Simulation summary

In6P4SbAs (space group C222, no. 21)
functional: r2SCAN
electron effective mass: 0.04 mₑ

Ag4Cu (space group I4/mmm, no. 139), neutral Ag-on-Cu antisite defect, supercell of 25 atoms, under copper-rich conditions
functional: BEEF-vdW
formation energy E_f: -0.09 eV

UCuPO(1 0 0) surface (space group P4/nmm, no. 129), 7.4 Å thick
functional: HSE06
remark: doubtful: it includes the strain energy of another functional's geometry
surface formation energy: 1.39 J m-2

Ba2Pt3PdZn4 (space group P-4m2), neutral H interstitial, 30-atom cell, from the pure elements
functional: PBEsol
formation energy E_f: 0.11 eV

BaPbF6 (space group R-3, no. 148)
functional: PET-MAD-S 1.6 (machine-learned potential)
Voigt–Reuss–Hill shear modulus: 22.99 GPa
aggregate Young's modulus Y (VRH): 58.24 GPa
second-order elastic constant C11: 78.68 GPa
second-order elastic constant C12: 23.48 GPa
second-order elastic constant C13: 15.19 GPa
second-order elastic constant C33: 112.1 GPa

Tl5BiTe4(0 1 0) surface (space group C2/m, no. 12), 9.0 Å thick
functional: HSE06
conduction band minimum below the vacuum level: 3.42 eV

In2PSb (space group P1), Bi substituting for Sb (site 2 of 2), 1 in 9
functional: PET-OMAD-S (machine-learned potential)
substitution energy: 0.31 eV

Pd6AuZn2, (010) film, about 11 Å thick ({001} on the underlying tetragonal axes)
functional: r2SCAN
remark: doubtful
electronic DOS in a window of about ±0.2 eV centered on the Fermi energy: 0.524 states/eV per atom

MgPd4Zn2Ga (space group P4/mmm), neutral Pd vacancy, 32-atom cell, from the pure elements
functional: PBEsol
formation energy E_f: 1.78 eV

AgAl2Te4 (space group P-42m), neutral Te interstitial, 28-atom cell
functional: r2SCAN+SOC
electronic DOS in a window of about ±0.4 eV centered on the Fermi energy: 0.302 states/eV per atom

Ta7VC8 (space group P-1), N substituting for C (site 4 of 4), 1 in 16
functional: HISS
electronic DOS in a window of about ±0.4 eV centered on the Fermi energy: 0.239 states/eV per atom

Y3Pd2Al (space group P4/mmm, no. 123)
functional: PBEsol
volume per atom: 21.5 Å^3/atom

Pb3SnS2Se2 (space group P4/mmm), (110) surface, 11.9 Å film
functional: r2SCAN
E_vac − E_VBM: 4.49 eV

NaAuI3 (space group C2/m, no. 12)
functional: rVV10
computed direct band gap: 0.542 eV

HfTa3Si2 (space group Fmm2, no. 42), neutral Hf-on-Ta antisite defect (next to 4 Hf, 4 Si and 7 Ta), 36-atom supercell
functional: LDA
electronic DOS in a window of about ±0.4 eV centered on the Fermi energy: 0.565 states/eV per atom

RbNaHg2Br6 (space group R-3, no. 148)
functional: HSE06
remark: doubtful
reciprocal of the direction-averaged inverse hole effective mass: 1.651 mₑ

A15 Nb3Pt (space group Pm-3n), Al substituting for Nb, 1 in 24
functional: r2SCAN
unit-cell parameter a: 5.163 Å
average distance from the dopant site to its 14 nearest neighbors: 2.988 Å
volumetric strain based on volume per atom: -0.468 %

Ti3TaSn2 (space group P-3m1), (10-10) surface, 4.0 Å film
functional: r2SCAN
electronic DOS in a window of about ±0.2 eV centered on the Fermi energy: 1.573 states/eV per atom

CaYRhPd (space group F-43m, no. 216), Ni at the Pd position, 1-in-8 replacement
functional: HSE06
remark: doubtful: it includes the strain energy of another functional's geometry
substitution energy: 1.50 eV

ZrTi3V2Si6 (space group Pm, no. 6), neutral Si-on-Ti antisite defect (next to 8 Si and 4 Ti), 24-atom supercell
functional: HSE06
electronic DOS in a window of about ±0.4 eV centered on the Fermi energy: 0.470 states/eV per atom

Sr3CaIrO6 (space group R-3c, no. 167), Cl at the O position, 1-in-24 replacement
functional: HISS
computed maximum gap around the Fermi energy: 2.298 eV
computed ε(lowest unoccupied) − ε(highest occupied): 2.039 eV
net μ_spin per cell: 3 μB
largest atomic spin magnetic moment: 0.629 μB

BaSr2Pb2Nb4O15 (space group P3m1, no. 156)
functional: mBEEF
computed E_gap: 3.27 eV

NbTi2Si2C5 (space group P3m1), Sb substituting for Si (site 1 of 2), 1 in 8
functional: HSE06
substitution energy: 2.81 eV

CoAl3 (space group P-1, no. 2), neutral Co-on-Al antisite defect (site 1 of 7), 32-atom supercell
functional: BLYP
electronic DOS in a window of about ±0.4 eV centered on the Fermi energy: 0.399 states/eV per atom
spin polarization near the Fermi level: -10.87 %
net μ_spin per cell: 1.779 μB
largest atomic spin magnetic moment: 1.131 μB